the gas-phase abstraction Ru(PhEt)(chd) + OH → Ru(cyclo[CH2CHCHCHCHCH])(PhEt) + H2O (PhEt: ethylbenzene, chd: 1,3-cyclohexadiene) was studied in PBE0-D3(BJ)//ωB97X-D3(BJ) (remark: the same calculation in ωB97M-V missed its lab check on activation energies; part of the path wasn't followed, so the barrier may be higher), where its ΔH‡ (298 K, doublet path, vs. separated reactants) equals -69.1 kJ mol⁻¹.
Within PBEsol + non-self-consistent spin-orbit coupling on rescaled r2SCAN geometries, an isolated [100] wire in vacuum, 0.79 nm in diameter, of Nb [Im-3m, no. 229] (9 atoms/cell, 300 K, I ∥ wire axis) (remark: not checked against measurements; functionals differ widely on its moments; the k-mesh may miscount a channel; run without spin, though it may be magnetic) is found to have a ballistic conductance for a Fermi level shift of -0.2 eV of 13.6 G₀, a ballistic conductance for a Fermi level shift of -0.1 eV of 13.8 G₀, a ballistic conductance for a Fermi level shift of +0.1 eV of 10.9 G₀ and a ballistic conductance for a Fermi level shift of +0.2 eV of 7.71 G₀.